Relaxed structures from a DFT study of these cases:
- the Al-B pair (Al on Ru's site and interstitial B) in Ru (P63/mmc); 96-site supercell
- Al on Ru's site in Ru (P63/mmc); 96-site supercell
- interstitial B in Ru (P63/mmc); 96-site supercell

They can include metastable forms, forms that only their symmetry keeps from distorting, and reference structures, such as a clean host or a free molecule. Many lattices were held, and may come from another functional. Learned potentials proposed many of the starting structures, and made any amorphous part.

A supercell with B in place of Ru (1 B and 95 Ru atoms), relaxed in r2SCAN:
96
Lattice="10.8325 0 0 -5.4162 9.3812 0 0 0 12.8055" pbc="T T T"
B 0 1.564 1.067
Ru 2.697 1.574 1.067
Ru 5.416 1.564 1.067
Ru 8.136 1.574 1.067
Ru -1.357 3.894 1.067
Ru 1.357 3.894 1.067
Ru 4.06 3.907 1.067
Ru 6.773 3.907 1.067
Ru -2.709 6.254 1.067
Ru 0 6.259 1.067
Ru 2.709 6.254 1.067
Ru 5.416 6.257 1.067
Ru -4.077 8.604 1.067
Ru -1.35 8.597 1.067
Ru 1.35 8.597 1.067
Ru 4.077 8.604 1.067
Ru 1.322 0.8 3.167
Ru 4.063 0.782 3.197
Ru 6.769 0.782 3.197
Ru 9.51 0.8 3.167
Ru 0 3.09 3.167
Ru 2.713 3.13 3.2
Ru 5.416 3.127 3.205
Ru 8.12 3.13 3.2
Ru -1.355 5.474 3.197
Ru 1.355 5.474 3.197
Ru 4.062 5.472 3.205
Ru 6.77 5.472 3.205
Ru -2.707 7.817 3.197
Ru 0 7.818 3.204
Ru 2.707 7.817 3.197
Ru 5.416 7.813 3.2
Ru 0 1.564 5.32
Ru 2.705 1.56 5.326
Ru 5.416 1.562 5.338
Ru 8.128 1.56 5.326
Ru -1.35 3.907 5.326
Ru 1.35 3.907 5.326
Ru 4.058 3.906 5.334
Ru 6.775 3.906 5.334
Ru -2.707 6.255 5.338
Ru 0 6.252 5.334
Ru 2.707 6.255 5.338
Ru 5.416 6.259 5.334
Ru -4.061 8.604 5.326
Ru -1.356 8.6 5.334
Ru 1.356 8.6 5.334
Ru 4.061 8.604 5.326
Ru 1.353 0.783 7.47
Ru 4.06 0.784 7.47
Ru 6.773 0.784 7.47
Ru 9.48 0.783 7.47
Ru 0 3.125 7.47
Ru 2.702 3.124 7.47
Ru 5.416 3.126 7.47
Ru 8.13 3.124 7.47
Ru -1.355 5.469 7.47
Ru 1.355 5.469 7.47
Ru 4.062 5.473 7.47
Ru 6.771 5.473 7.47
Ru -2.711 7.819 7.47
Ru 0 7.818 7.47
Ru 2.711 7.819 7.47
Ru 5.416 7.825 7.47
Ru 0 1.564 9.62
Ru 2.705 1.56 9.614
Ru 5.416 1.562 9.602
Ru 8.128 1.56 9.614
Ru -1.35 3.907 9.614
Ru 1.35 3.907 9.614
Ru 4.058 3.906 9.605
Ru 6.775 3.906 9.605
Ru -2.707 6.255 9.602
Ru 0 6.252 9.606
Ru 2.707 6.255 9.602
Ru 5.416 6.259 9.605
Ru -4.061 8.604 9.614
Ru -1.356 8.6 9.606
Ru 1.356 8.6 9.606
Ru 4.061 8.604 9.614
Ru 4.063 0.782 11.743
Ru 6.769 0.782 11.743
Ru 2.713 3.13 11.74
Ru 5.416 3.127 11.735
Ru 8.12 3.13 11.74
Ru -1.355 5.474 11.743
Ru 1.355 5.474 11.743
Ru 4.062 5.472 11.735
Ru 6.77 5.472 11.735
Ru -2.707 7.817 11.743
Ru 0 7.818 11.736
Ru 2.707 7.817 11.743
Ru 5.416 7.813 11.74
Ru 1.322 0.8 11.772
Ru 9.51 0.8 11.772
Ru 0 3.09 11.772

A supercell with B in place of Ru (1 B and 95 Ru atoms), relaxed in r2SCAN:
96
Lattice="10.8325 0 0 -5.4162 9.3812 0 0 0 12.8055" pbc="T T T"
B 0.563 1.889 1.028
Ru 2.728 1.579 1.068
Ru 5.452 1.567 1.067
Ru 8.118 1.559 1.068
Ru -1.368 3.902 1.068
Ru 1.378 3.919 1.068
Ru 4.065 3.91 1.067
Ru 6.776 3.912 1.067
Ru -2.701 6.258 1.067
Ru 0.003 6.253 1.067
Ru 2.729 6.283 1.067
Ru 5.422 6.258 1.067
Ru -4.075 8.591 1.068
Ru -1.353 8.603 1.067
Ru 1.347 8.595 1.067
Ru 4.055 8.596 1.068
Ru 1.316 0.804 3.153
Ru 4.067 0.785 3.199
Ru 6.766 0.776 3.206
Ru 9.491 0.789 3.189
Ru 0 3.083 3.153
Ru 2.717 3.132 3.21
Ru 5.42 3.129 3.205
Ru 8.123 3.124 3.198
Ru -1.354 5.473 3.2
Ru 1.359 5.475 3.199
Ru 4.066 5.475 3.205
Ru 6.773 5.474 3.206
Ru -2.707 7.817 3.2
Ru -0.004 7.815 3.204
Ru 2.701 7.817 3.206
Ru 5.413 7.818 3.198
Ru 0 1.564 5.316
Ru 2.702 1.559 5.327
Ru 5.415 1.563 5.339
Ru 8.125 1.56 5.328
Ru -1.349 3.906 5.323
Ru 1.347 3.905 5.327
Ru 4.059 3.907 5.336
Ru 6.773 3.905 5.334
Ru -2.707 6.255 5.338
Ru -0.002 6.251 5.336
Ru 2.707 6.253 5.339
Ru 5.415 6.258 5.334
Ru -4.062 8.606 5.323
Ru -1.358 8.599 5.336
Ru 1.351 8.598 5.337
Ru 4.06 8.602 5.328
Ru 1.349 0.781 7.47
Ru 4.058 0.783 7.47
Ru 6.771 0.783 7.47
Ru 9.48 0.783 7.47
Ru -0.003 3.123 7.47
Ru 2.701 3.123 7.47
Ru 5.416 3.126 7.47
Ru 8.129 3.123 7.47
Ru -1.356 5.468 7.47
Ru 1.353 5.468 7.47
Ru 4.061 5.472 7.47
Ru 6.77 5.472 7.47
Ru -2.713 7.818 7.47
Ru -0.005 7.815 7.47
Ru 2.71 7.817 7.47
Ru 5.415 7.824 7.47
Ru 0.001 1.564 9.625
Ru 2.703 1.56 9.611
Ru 5.416 1.564 9.601
Ru 8.126 1.561 9.612
Ru -1.349 3.906 9.615
Ru 1.348 3.906 9.611
Ru 4.06 3.907 9.604
Ru 6.774 3.905 9.606
Ru -2.707 6.255 9.602
Ru -0.001 6.251 9.603
Ru 2.708 6.254 9.601
Ru 5.415 6.259 9.606
Ru -4.062 8.605 9.615
Ru -1.357 8.6 9.603
Ru 1.351 8.598 9.603
Ru 4.06 8.602 9.612
Ru 4.067 0.785 11.74
Ru 6.767 0.777 11.734
Ru 2.717 3.132 11.73
Ru 5.421 3.129 11.735
Ru 8.124 3.124 11.742
Ru -1.353 5.473 11.74
Ru 1.359 5.475 11.74
Ru 4.066 5.475 11.735
Ru 6.774 5.474 11.734
Ru -2.707 7.818 11.74
Ru -0.004 7.815 11.735
Ru 2.702 7.818 11.734
Ru 5.413 7.819 11.742
Ru 1.319 0.803 11.788
Ru 9.492 0.789 11.753
Ru 0.001 3.086 11.788

A supercell with interstitial B (1 B and 96 Ru atoms), relaxed in r2SCAN:
97
Lattice="10.8325 0 0 -5.4162 9.3812 0 0 0 12.8055" pbc="T T T"
Ru 5.321 1.508 1.006
Ru 8.22 1.508 1.006
Ru 6.77 4.019 1.006
Ru -0.002 1.559 1.066
Ru 2.71 1.559 1.066
Ru -1.332 3.922 1.053
Ru 1.354 3.906 1.067
Ru 4.04 3.922 1.053
Ru -2.713 6.255 1.066
Ru -0.002 6.255 1.067
Ru 2.71 6.255 1.067
Ru 5.422 6.255 1.066
Ru -4.062 8.599 1.064
Ru -1.357 8.604 1.066
Ru 1.354 8.574 1.053
Ru 4.066 8.604 1.066
B 6.77 2.345 2.134
Ru 1.354 0.784 3.202
Ru 4.04 0.769 3.215
Ru 9.5 0.769 3.215
Ru -0.002 3.132 3.202
Ru 2.71 3.132 3.202
Ru -1.351 5.468 3.202
Ru 1.354 5.472 3.204
Ru 4.059 5.468 3.202
Ru 6.77 5.498 3.215
Ru -2.706 7.816 3.202
Ru 0.005 7.817 3.202
Ru 2.703 7.817 3.202
Ru 5.414 7.816 3.202
Ru 6.77 0.671 3.263
Ru 5.321 3.182 3.263
Ru 8.22 3.182 3.263
Ru 0.004 1.562 5.34
Ru 2.704 1.562 5.34
Ru 1.354 3.907 5.339
Ru -2.707 6.258 5.34
Ru -0.002 6.255 5.339
Ru 2.71 6.255 5.339
Ru 5.415 6.258 5.34
Ru -4.062 8.599 5.33
Ru -1.357 8.596 5.34
Ru 4.065 8.596 5.34
Ru 5.407 1.558 5.353
Ru 8.134 1.558 5.353
Ru -1.337 3.919 5.372
Ru 4.045 3.919 5.372
Ru 6.77 3.92 5.353
Ru 1.354 8.58 5.372
Ru 1.354 0.78 7.469
Ru 4.059 0.78 7.469
Ru 6.77 0.78 7.473
Ru 9.482 0.78 7.469
Ru 0.004 3.127 7.474
Ru 2.705 3.127 7.474
Ru 5.414 3.128 7.473
Ru 8.126 3.128 7.473
Ru -1.353 5.476 7.474
Ru 1.354 5.472 7.471
Ru 4.061 5.476 7.474
Ru 6.77 5.476 7.469
Ru -2.709 7.818 7.469
Ru -0.002 7.815 7.474
Ru 2.71 7.815 7.474
Ru 5.417 7.818 7.469
Ru 0.004 1.564 9.6
Ru 2.705 1.564 9.6
Ru 5.414 1.562 9.601
Ru 8.126 1.562 9.601
Ru -1.351 3.911 9.605
Ru 1.354 3.91 9.605
Ru 4.059 3.911 9.605
Ru 6.77 3.911 9.601
Ru -2.706 6.257 9.6
Ru 0.001 6.253 9.605
Ru 2.707 6.253 9.605
Ru 5.414 6.257 9.6
Ru -4.062 8.599 9.603
Ru -1.355 8.596 9.6
Ru 1.354 8.596 9.605
Ru 4.064 8.596 9.6
Ru 1.354 0.784 11.735
Ru 4.045 0.772 11.702
Ru 6.77 0.771 11.721
Ru 9.496 0.772 11.702
Ru 0.004 3.128 11.734
Ru 2.704 3.128 11.734
Ru 5.407 3.133 11.721
Ru 8.134 3.133 11.721
Ru -1.351 5.475 11.734
Ru 1.354 5.472 11.744
Ru 4.059 5.475 11.734
Ru 6.77 5.492 11.702
Ru -2.707 7.817 11.735
Ru -0.001 7.813 11.734
Ru 2.709 7.813 11.734
Ru 5.415 7.817 11.735

A supercell with interstitial B (1 B and 96 Ru atoms), relaxed in r2SCAN:
97
Lattice="10.8325 0 0 -5.4162 9.3812 0 0 0 12.8055" pbc="T T T"
Ru 0.004 1.561 1.084
Ru 2.704 1.561 1.084
Ru 5.419 1.565 1.061
Ru 8.121 1.565 1.061
Ru -1.357 3.911 1.061
Ru 1.354 3.912 1.061
Ru 4.065 3.911 1.061
Ru 6.77 3.909 1.068
Ru -2.708 6.251 1.061
Ru 0.002 6.255 1.063
Ru 2.706 6.255 1.063
Ru 5.416 6.251 1.061
Ru -4.062 8.604 1.084
Ru -1.352 8.598 1.061
Ru 1.354 8.597 1.063
Ru 4.06 8.598 1.061
Ru 4.094 0.774 3.172
Ru 6.77 0.778 3.187
Ru 9.447 0.774 3.172
Ru 5.42 3.129 3.195
Ru 8.121 3.129 3.195
Ru -0.009 3.158 3.172
Ru 2.717 3.158 3.172
Ru -1.35 5.474 3.187
Ru 1.354 5.471 3.195
Ru 4.059 5.474 3.187
Ru 6.77 5.468 3.195
Ru -2.686 7.794 3.172
Ru -0.001 7.818 3.195
Ru 2.709 7.818 3.195
Ru 5.394 7.794 3.172
Ru 1.354 0.782 3.253
Ru 5.47 1.538 5.338
Ru 8.071 1.538 5.338
Ru -0.266 1.717 5.297
Ru 2.974 1.717 5.297
Ru 1.354 3.917 5.335
Ru 6.77 3.909 5.336
Ru -1.358 3.968 5.338
Ru 4.067 3.968 5.338
Ru -2.659 6.221 5.338
Ru 5.367 6.221 5.338
Ru -0.003 6.252 5.337
Ru 2.711 6.252 5.337
Ru -4.062 8.292 5.297
Ru -1.347 8.595 5.335
Ru 1.354 8.603 5.337
Ru 4.055 8.595 5.335
B 1.354 0.782 5.451
Ru 1.354 0.782 7.524
Ru 4.086 0.778 7.494
Ru 6.77 0.777 7.487
Ru 9.454 0.778 7.494
Ru -0.009 3.15 7.494
Ru 2.717 3.15 7.494
Ru 5.417 3.127 7.475
Ru 8.124 3.127 7.475
Ru -1.35 5.475 7.487
Ru 1.354 5.471 7.475
Ru 4.058 5.475 7.487
Ru 6.77 5.472 7.475
Ru -2.693 7.798 7.494
Ru -0.001 7.819 7.475
Ru 2.71 7.819 7.475
Ru 5.401 7.798 7.494
Ru -0.008 1.568 9.599
Ru 2.716 1.568 9.599
Ru 5.418 1.563 9.61
Ru 8.122 1.563 9.61
Ru -1.355 3.911 9.61
Ru 1.354 3.913 9.611
Ru 4.063 3.911 9.61
Ru 6.77 3.909 9.597
Ru -2.707 6.252 9.61
Ru 0.003 6.256 9.607
Ru 2.705 6.256 9.607
Ru 5.415 6.252 9.61
Ru -4.062 8.59 9.599
Ru -1.35 8.597 9.611
Ru 1.354 8.596 9.607
Ru 4.058 8.597 9.611
Ru 1.354 0.782 11.739
Ru 4.059 0.784 11.738
Ru 6.77 0.781 11.739
Ru 9.482 0.784 11.738
Ru 0 3.123 11.738
Ru 2.708 3.123 11.738
Ru 5.419 3.129 11.736
Ru 8.122 3.129 11.736
Ru -1.354 5.473 11.739
Ru 1.354 5.472 11.74
Ru 4.062 5.473 11.739
Ru 6.77 5.469 11.736
Ru -2.712 7.819 11.738
Ru 0 7.818 11.74
Ru 2.708 7.818 11.74
Ru 5.42 7.819 11.738

A supercell with Al in place of Ru and interstitial B (1 Al, 1 B and 95 Ru atoms), relaxed in r2SCAN:
97
Lattice="10.8325 0 0 -5.4162 9.3812 0 0 0 12.8055" pbc="T T T"
Ru 2.745 1.585 1.08
Ru 5.416 1.555 1.068
Ru 8.088 1.585 1.08
Ru -1.38 3.936 1.068
Ru 1.38 3.936 1.068
Ru 4.056 3.906 1.069
Ru 6.776 3.906 1.069
Ru 5.416 6.235 1.083
Ru -2.699 6.252 1.066
Ru 0 6.25 1.07
Ru 2.699 6.252 1.066
Ru -3.979 8.542 1.123
Ru 3.979 8.542 1.123
Ru -1.362 8.597 1.068
Ru 1.362 8.597 1.068
Al 0 1.734 1.166
Ru 1.364 0.786 3.234
Ru 4.064 0.784 3.209
Ru 6.769 0.784 3.209
Ru 9.469 0.786 3.234
Ru 2.707 3.13 3.202
Ru 5.416 3.127 3.199
Ru 8.125 3.13 3.202
Ru -1.356 5.471 3.209
Ru 1.356 5.471 3.209
Ru 4.059 5.468 3.207
Ru 6.773 5.468 3.207
Ru -2.695 7.809 3.236
Ru 0 7.82 3.204
Ru 2.695 7.809 3.236
Ru 5.416 7.815 3.221
Ru 0 3.153 3.258
Ru 0 1.565 5.323
Ru 2.715 1.569 5.34
Ru 5.416 1.566 5.338
Ru 8.118 1.569 5.34
Ru 4.061 3.907 5.333
Ru 6.771 3.907 5.333
Ru -2.706 6.253 5.341
Ru 0 6.256 5.337
Ru 2.706 6.253 5.341
Ru 5.416 6.255 5.331
Ru -4.062 8.595 5.345
Ru -1.35 8.602 5.339
Ru 1.35 8.602 5.339
Ru 4.062 8.595 5.345
Ru -1.364 3.918 5.352
Ru 1.364 3.918 5.352
Ru 1.354 0.783 7.469
Ru 4.068 0.781 7.468
Ru 6.764 0.781 7.468
Ru 9.478 0.783 7.469
Ru 0 3.133 7.469
Ru 2.707 3.131 7.464
Ru 5.416 3.128 7.47
Ru 8.125 3.131 7.464
Ru -1.354 5.478 7.473
Ru 1.354 5.478 7.473
Ru 4.06 5.47 7.465
Ru 6.772 5.47 7.465
Ru -2.703 7.816 7.47
Ru 0 7.819 7.471
Ru 2.703 7.816 7.47
Ru 5.416 7.82 7.465
Ru 0 1.577 9.593
Ru 2.727 1.579 9.564
Ru 5.416 1.562 9.599
Ru 8.105 1.579 9.564
Ru -1.362 3.913 9.599
Ru 1.362 3.913 9.599
Ru 4.057 3.91 9.603
Ru 6.775 3.91 9.603
Ru 5.416 6.236 9.562
Ru -2.707 6.252 9.596
Ru 0 6.257 9.611
Ru 2.707 6.252 9.596
Ru -4.053 8.592 9.586
Ru -1.35 8.599 9.603
Ru 1.35 8.599 9.603
Ru 4.053 8.592 9.586
Ru 1.437 0.836 11.684
Ru 4.057 0.786 11.734
Ru 6.776 0.786 11.734
Ru 9.395 0.836 11.684
Ru 2.71 3.121 11.737
Ru 5.416 3.127 11.734
Ru 8.123 3.121 11.737
Ru 0 3.15 11.711
Ru -1.357 5.471 11.734
Ru 1.357 5.471 11.734
Ru 4.066 5.469 11.738
Ru 6.766 5.469 11.738
Ru 5.416 7.704 11.676
Ru -2.688 7.805 11.724
Ru 0 7.821 11.738
Ru 2.688 7.805 11.724
B 5.416 9.371 12.799

A supercell with Al in place of Ru and interstitial B (1 Al, 1 B and 95 Ru atoms), relaxed in r2SCAN:
97
Lattice="10.8325 0 0 -5.4162 9.3812 0 0 0 12.8055" pbc="T T T"
Ru -1.458 3.862 1.009
Ru 1.458 3.862 1.009
Ru 0 6.361 1.004
Al 0 1.553 1.055
Ru 2.738 1.573 1.065
Ru 5.416 1.56 1.065
Ru 8.095 1.573 1.065
Ru 4.06 3.904 1.066
Ru 6.772 3.904 1.066
Ru -2.732 6.274 1.053
Ru 2.732 6.274 1.053
Ru 5.416 6.26 1.066
Ru -4.059 8.586 1.069
Ru -1.353 8.603 1.066
Ru 1.353 8.603 1.066
Ru 4.059 8.586 1.069
B 0 4.687 2.127
Ru 1.357 0.778 3.232
Ru 4.061 0.781 3.206
Ru 6.772 0.781 3.206
Ru 9.476 0.778 3.232
Ru 2.728 3.113 3.211
Ru 5.416 3.127 3.205
Ru 8.105 3.113 3.211
Ru 4.061 5.478 3.205
Ru 6.772 5.478 3.205
Ru -2.713 7.814 3.204
Ru 0 7.84 3.214
Ru 2.713 7.814 3.204
Ru 5.416 7.817 3.203
Ru 0 3.024 3.264
Ru -1.448 5.524 3.264
Ru 1.448 5.524 3.264
Ru 2.715 1.563 5.343
Ru 5.416 1.562 5.334
Ru 8.117 1.563 5.343
Ru 4.063 3.904 5.339
Ru 6.769 3.904 5.339
Ru 5.416 6.254 5.338
Ru -4.059 8.592 5.345
Ru -1.355 8.6 5.338
Ru 1.355 8.6 5.338
Ru 4.059 8.592 5.345
Ru 0 1.54 5.36
Ru -1.367 3.901 5.355
Ru 1.368 3.901 5.355
Ru -2.726 6.261 5.374
Ru 0 6.264 5.35
Ru 2.726 6.261 5.374
Ru 1.357 0.778 7.476
Ru 4.065 0.78 7.469
Ru 6.767 0.78 7.469
Ru 9.476 0.778 7.476
Ru 0 3.123 7.469
Ru 2.71 3.121 7.47
Ru 5.416 3.125 7.469
Ru 8.122 3.121 7.47
Ru -1.357 5.475 7.473
Ru 1.357 5.475 7.473
Ru 4.066 5.471 7.474
Ru 6.767 5.471 7.474
Ru -2.708 7.817 7.473
Ru 0 7.819 7.469
Ru 2.708 7.817 7.473
Ru 5.416 7.819 7.473
Ru 0 1.561 9.613
Ru 2.715 1.563 9.594
Ru 5.416 1.564 9.599
Ru 8.118 1.563 9.594
Ru -1.362 3.911 9.595
Ru 1.362 3.911 9.595
Ru 4.063 3.907 9.602
Ru 6.769 3.907 9.602
Ru -2.712 6.257 9.602
Ru 0 6.256 9.602
Ru 2.712 6.257 9.602
Ru 5.416 6.258 9.606
Ru -4.062 8.593 9.602
Ru -1.357 8.601 9.603
Ru 1.357 8.601 9.603
Ru 4.062 8.593 9.602
Ru 1.356 0.782 11.712
Ru 4.061 0.783 11.732
Ru 6.772 0.783 11.732
Ru 9.477 0.782 11.712
Ru 0 3.124 11.693
Ru 2.724 3.116 11.704
Ru 5.416 3.129 11.732
Ru 8.108 3.116 11.704
Ru -1.365 5.479 11.72
Ru 1.365 5.479 11.72
Ru 4.066 5.476 11.733
Ru 6.766 5.476 11.733
Ru -2.713 7.824 11.732
Ru 0 7.836 11.703
Ru 2.713 7.824 11.732
Ru 5.416 7.821 11.744

A supercell with Al in place of Ru and interstitial B (1 Al, 1 B and 95 Ru atoms), relaxed in r2SCAN:
97
Lattice="10.8325 0 0 -5.4162 9.3812 0 0 0 12.8055" pbc="T T T"
Al 0.035 1.584 1.12
Ru 2.726 1.571 1.069
Ru 5.401 1.568 1.1
Ru 8.106 1.587 1.089
Ru -1.371 3.923 1.07
Ru 1.369 3.921 1.069
Ru 4.057 3.906 1.071
Ru 6.773 3.911 1.073
Ru -0.003 6.247 1.071
Ru 2.705 6.238 1.1
Ru -2.707 6.255 1.061
Ru 5.419 6.256 1.073
Ru -4.058 8.578 1.07
Ru -1.362 8.6 1.071
Ru 1.347 8.596 1.083
Ru 4.074 8.572 1.089
Ru 1.362 0.775 3.233
Ru 4.058 0.783 3.206
Ru 6.77 0.785 3.206
Ru 9.478 0.782 3.228
Ru -0.002 3.137 3.233
Ru 2.707 3.126 3.2
Ru 5.415 3.13 3.207
Ru 8.128 3.131 3.201
Ru -1.355 5.472 3.203
Ru 1.353 5.468 3.206
Ru 4.064 5.47 3.207
Ru 6.774 5.474 3.205
Ru -2.709 7.817 3.203
Ru -0.002 7.817 3.2
Ru 2.711 7.816 3.206
Ru 5.422 7.818 3.201
Ru 0.005 1.566 5.32
Ru 2.717 1.569 5.342
Ru 5.414 1.567 5.338
Ru 8.121 1.57 5.339
Ru -1.354 3.917 5.34
Ru 1.363 3.914 5.342
Ru 4.06 3.908 5.334
Ru 6.771 3.912 5.33
Ru -2.706 6.256 5.338
Ru 0.001 6.253 5.329
Ru 2.71 6.251 5.338
Ru 5.419 6.253 5.33
Ru -4.055 8.595 5.34
Ru -1.355 8.601 5.329
Ru 1.353 8.599 5.333
Ru 4.066 8.593 5.339
Ru 9.49 0.789 7.45
Ru 8.129 3.147 7.426
Ru -0.014 7.81 7.436
Ru 5.436 7.812 7.426
Ru 1.358 0.783 7.465
Ru 4.062 0.782 7.465
Ru 6.759 0.786 7.452
Ru 0.004 3.13 7.465
Ru 2.707 3.127 7.473
Ru 5.414 3.131 7.466
Ru -1.351 5.475 7.468
Ru 1.354 5.471 7.465
Ru 4.064 5.468 7.466
Ru 6.77 5.472 7.465
Ru -2.705 7.819 7.468
Ru 2.706 7.805 7.452
Ru 8.122 1.679 9.534
Ru 4.161 8.54 9.534
Ru 0.017 1.574 9.602
Ru 2.712 1.562 9.601
Ru 5.393 1.576 9.587
Ru -1.366 3.911 9.604
Ru 1.355 3.913 9.601
Ru 4.06 3.908 9.603
Ru 6.777 3.91 9.603
Ru 2.707 6.228 9.587
Ru -2.71 6.253 9.597
Ru -0.002 6.26 9.606
Ru 5.42 6.259 9.603
Ru 1.267 8.549 9.551
Ru -4.066 8.588 9.604
Ru -1.35 8.594 9.606
B 8.159 0.02 10.673
Ru 1.353 0.778 11.713
Ru 4.059 0.787 11.737
Ru -0.004 3.128 11.713
Ru 2.706 3.126 11.74
Ru 5.411 3.122 11.738
Ru -1.355 5.471 11.736
Ru 1.357 5.467 11.737
Ru 4.055 5.47 11.738
Ru 6.766 5.47 11.738
Ru -2.71 7.817 11.736
Ru 6.676 0.832 11.792
Ru 9.561 0.829 11.837
Ru 8.122 3.152 11.753
Ru 2.705 7.711 11.792
Ru -0.021 7.805 11.751
Ru 5.437 7.803 11.753

A supercell with Al in place of Ru and interstitial B (1 Al, 1 B and 95 Ru atoms), relaxed in r2SCAN:
97
Lattice="10.8325 0 0 -5.4162 9.3812 0 0 0 12.8055" pbc="T T T"
Ru -1.391 3.932 1.031
Ru 4.073 3.915 1.028
Ru -4.061 8.556 1.031
Al -0.005 1.561 1.058
Ru 2.737 1.568 1.051
Ru 5.422 1.559 1.063
Ru 8.1 1.572 1.064
Ru 1.372 3.931 1.051
Ru 6.775 3.905 1.062
Ru -2.703 6.257 1.062
Ru 0 6.255 1.063
Ru 2.707 6.261 1.063
Ru 5.415 6.26 1.062
Ru -1.354 8.599 1.063
Ru 1.357 8.601 1.073
Ru 4.058 8.574 1.064
Ru 2.808 3.185 3.138
Ru 1.354 0.669 3.153
Ru 4.084 0.772 3.19
Ru 6.771 0.786 3.204
Ru 9.454 0.767 3.209
Ru 5.415 3.133 3.202
Ru 8.127 3.133 3.199
Ru -0.098 3.183 3.153
Ru -1.358 5.472 3.202
Ru 1.357 5.497 3.19
Ru 4.067 5.469 3.202
Ru 6.772 5.473 3.2
Ru -2.711 7.814 3.202
Ru 0 7.818 3.201
Ru 2.712 7.816 3.204
Ru 5.423 7.817 3.199
B 1.348 2.342 4.257
Ru 5.415 1.56 5.341
Ru 8.124 1.562 5.339
Ru 6.774 3.906 5.334
Ru -2.705 6.256 5.339
Ru 0.007 6.255 5.334
Ru 2.705 6.255 5.341
Ru 5.415 6.259 5.334
Ru -1.35 8.605 5.334
Ru 1.354 8.6 5.338
Ru 4.061 8.6 5.339
Ru -0.098 1.507 5.386
Ru 2.806 1.521 5.397
Ru -1.38 3.925 5.352
Ru 4.083 3.921 5.351
Ru 1.366 4.015 5.397
Ru -4.061 8.569 5.352
Ru 1.354 0.772 7.487
Ru 4.08 0.77 7.505
Ru 6.768 0.784 7.473
Ru 9.463 0.773 7.507
Ru -0.008 3.131 7.487
Ru 2.715 3.131 7.495
Ru 5.42 3.128 7.475
Ru 8.124 3.127 7.474
Ru -1.358 5.477 7.475
Ru 1.353 5.494 7.505
Ru 4.065 5.475 7.475
Ru 6.77 5.472 7.464
Ru -2.706 7.811 7.475
Ru -0.002 7.817 7.474
Ru 2.709 7.815 7.473
Ru 5.416 7.817 7.474
Ru -0.003 1.562 9.623
Ru 2.714 1.564 9.603
Ru 5.418 1.562 9.605
Ru 8.114 1.566 9.603
Ru -1.363 3.913 9.599
Ru 1.358 3.913 9.603
Ru 4.063 3.909 9.607
Ru 6.771 3.907 9.605
Ru -2.711 6.252 9.601
Ru -0.003 6.257 9.61
Ru 2.708 6.256 9.605
Ru 5.415 6.256 9.605
Ru -4.063 8.589 9.599
Ru -1.353 8.595 9.61
Ru 1.352 8.598 9.608
Ru 4.059 8.589 9.603
Ru 1.354 0.78 11.713
Ru 4.064 0.781 11.738
Ru 6.769 0.78 11.737
Ru 9.473 0.779 11.719
Ru -0.002 3.128 11.713
Ru 2.707 3.127 11.735
Ru 5.418 3.125 11.733
Ru 8.12 3.124 11.734
Ru -1.358 5.475 11.732
Ru 1.354 5.474 11.738
Ru 4.062 5.475 11.733
Ru 6.769 5.472 11.735
Ru -2.708 7.813 11.732
Ru 0 7.818 11.74
Ru 2.706 7.817 11.737
Ru 5.412 7.815 11.734
